With HSE06 hybrid DFT, we obtain for Alᵢ in diamond cubic elemental silicon (Fd-3m) (charge +2, spin 1/2, about Td symmetry, nucleus: Si with 4 Si at 2.35 to 2.36 Å, 9.73 Å from the atom with the most spin, mean of 12 alike) (remark: the isotropic part lacks core polarization) an isotropic part of the ²⁹Si hyperfine tensor of -2.40 MHz and a ²⁹Si anisotropic hyperfine parameter b (with A∥ = a + 2b) of -0.27 MHz.